compound, functional, change in vacuum level upon adsorption of the 2D material [eV]
monolayer PtSe2 on Pb(110), r2SCAN+rVV10, 0.866